First-principles data

[r2SCAN meta-GGA] BaMg2Zn2Ge2 (R-3m), Ga_Ge center, 1 out of 8: cell parameter a = 4.477 Å, length of lattice vector c = 26.39 Å, average of the 7 shortest interatomic distances from the doping site = 2.800 Å, volume change per atom = 0.077 %
[r2SCAN meta-GGA] Nb2Ir2GaBi (Fdd2), Pd substituting for Ir, 1 in 8: cell parameter a = 8.742 Å, unit cell dimension b = 8.743 Å, length of lattice vector c = 12.30 Å, average of the 8 shortest interatomic distances from the doping site = 2.692 Å, volume change per atom = 0.214 %